Calculated properties

## amorphous HfO2 and amorphous SiO2 between TiN(001) electrodes with 1.7 more O per nm², Ti atom (bonded to 5 N at 1.99 to 2.17 Å and 1 Cl at 2.69 Å; bonded to the added Cl; in the electrode's outer plane against the amorphous HfO2) at Cl on O's site (2.4 Å into the amorphous HfO2 from the electrode's outer plane) in a stack
LAK ΔSCF on r2SCAN geometries results
remark: atoms' shifts narrowly missed their lab check; one small model of the interface; the stack has a lower, rebuilt form; includes a wider rearrangement of the stack
core-level Ti 2p binding-energy shift (relative to the same atom without the defect): -0.36 eV

## amorphous ZrO$_2$ capacitor with TiN(001) electrodes and 5.2 excess O atoms per nm², Ti atom (bonded to 5 N at 2.06 to 2.15 Å and 1 O at 2.15 Å; bonded to the added O; 2.2 Å into the electrode from the electrode's outer plane) at interstitial O (2.3 Å into the electrode from the electrode's outer plane) in a stack
r2SCAN ΔSCF results
remark: atoms' shifts narrowly missed their lab check; one small model of the interface; includes a wider rearrangement of the stack; atoms move off their sites
core-level Ti 2p binding-energy shift (relative to the same atom without the defect): 0.06 eV

## 4H-carborundum in P6$_3$mc, pair made of a Ti dopant on a Si site and a F dopant on a C site (TiSi–FC), 4H polytype, charge +1, on the C site with 4 Si at 1.88 to 1.90 Å and the Si site with 4 C at 1.88 to 1.89 Å, atom: Ti with 3 C at 1.98 to 2.20 Å and 1 F at 2.14 Å, part of the defect
HSE06 ΔSCF on r2SCAN geometries results
remark: such values missed their lab check, which had only other elements
core-level Ti 2p binding-energy shift (relative to Ti on Si's site at charge 0): 0.07 eV

## bixbyite diindium trioxide, pair made of an In vacancy defect and a Ti dopant on an In site (VIn–TiIn), charge -2, on the In site with 6 O at 2.18 Å and the In site with 6 O at 2.13 to 2.23 Å, atom: Ti with 6 O at 1.82 to 2.23 Å, part of the defect
HSE06 ΔSCF on r2SCAN geometries results
remark: such values missed their lab check, which had only other elements
core-level Ti 2p binding-energy shift (relative to Ti on In's site at charge +1): -1.37 eV

## TiN(111)–orthorhombic Hf$_{0.5}$Zr$_{0.5}$O$_2$–TiN(111) sandwich structure with its oxygen content raised by 5.6 atoms/nm², Ti atom (bonded to 3 N at 2.08 to 2.09 Å and 2 O at 2.17 to 2.28 Å; 3.3 Å from the defect's centre; in the electrode's outer plane that the polarization points towards) at H on O's site (1.9 Å into the orthorhombic Hf0.5Zr0.5O2 from the electrode's outer plane that the polarization points towards) in a stack
r2SCAN ΔSCF results
remark: atoms' shifts narrowly missed their lab check; one small model of the interface; the oxide has a head-to-head domain wall
core-level Ti 2p binding-energy shift (relative to the same atom without the defect): -0.16 eV

## monoclinic hafnium(IV) oxide in P2$_1$/c, pair made of a Ti dopant on a Hf site and a N dopant on an O site (TiHf–NO), charge -1, on the O site with 4 Hf at 2.14 to 2.25 Å, atom: Ti with 1 N at 1.94 Å and 6 O at 1.96 to 2.35 Å, part of the defect
PBEsol ΔSCF on r2SCAN geometries results
remark: such values missed their lab check, which had only other elements
core-level Ti 2p binding-energy shift (relative to Ti on Hf's site at charge 0): -0.88 eV

## HfZrO4 in Pc, C on O's site next to Ti on Hf's site, polar orthorhombic phase, Hf and Zr in alternate (001) planes, charge -2, on the O site with 2 Hf at 2.12 to 2.24 Å and 2 Zr at 2.15 to 2.26 Å, atom: Ti with 1 C at 1.88 Å and 6 O at 2.03 to 2.40 Å, part of the defect
HSE06 ΔSCF on r2SCAN geometries results
remark: such values missed their lab check, which had only other elements
core-level Ti 2p binding-energy shift (relative to Ti on Hf's site at charge 0): -2.55 eV